{"compound": "bare monoclinic ZrO2(-111)", "system": "Hf atom (bonded to 4 Cl, and to 2 O of the surface) of intact adsorbed HfCl4, coverage 0.75 per nm²", "method": "r2SCAN+rVV10", "remark": "partly dissociated, with a bond stretched by over 18%", "shortest bond length Hf-Cl [Å]": 2.34, "longest bond length Hf-Cl [Å]": 2.74, "shortest bond length Hf-O (to the surface) [Å]": 1.99, "longest bond length Hf-O (to the surface) [Å]": 2.10, "height above the adsorbate-free surface's top heavy atom [Å]": 1.3}
{"compound": "a-Al2O3 with OH coverage of 7.2 nm⁻²", "system": "Hf atom (bonded to 4 Cl, and to 3 O of the surface) of intact adsorbed HfCl4, adsorbate coverage of 0.90 per nm²", "method": "r2SCAN+rVV10", "remark": "one small patch, and a learned potential made the glass; the surface is metastable, as it has a lower form; a bond of the surface opens", "shortest bond length Hf-Cl [Å]": 2.37, "longest bond length Hf-Cl [Å]": 2.59, "shortest bond length Hf-O (to the surface) [Å]": 2.19, "longest bond length Hf-O (to the surface) [Å]": 2.35, "height above the adsorbate-free surface's top heavy atom [Å]": 0.2}
{"compound": "amorphous SiO2 with 4.1 Si-CH3 groups/nm²", "system": "Hf atom (bonded to 4 Cl, and to 2 O of the surface) of intact adsorbed HfCl4, adsorbate coverage of 0.69 per nm²", "method": "r2SCAN+rVV10", "remark": "one small patch, and a learned potential made the glass; at best metastable, as a reacted form is lower", "shortest bond length Hf-Cl [Å]": 2.32, "longest bond length Hf-Cl [Å]": 2.40, "shortest bond length Hf-O (to the surface) [Å]": 2.35, "longest bond length Hf-O (to the surface) [Å]": 2.40, "height above the adsorbate-free surface's top heavy atom [Å]": 0.5}
{"compound": "p(2×2) asymmetric-dimer reconstruction of clean Si(100)", "system": "Hf atom (bonded to 4 Cl, and to 2 Si of the surface) of intact adsorbed HfCl4, adsorbate coverage of 0.85 per nm²", "method": "r2SCAN+rVV10", "remark": "at best metastable, as a reacted form is lower", "shortest bond length Hf-Cl [Å]": 2.32, "longest bond length Hf-Cl [Å]": 2.54, "bond length Hf-Si (to the surface) [Å]": 2.99, "height above the adsorbate-free surface's top heavy atom [Å]": 2.0}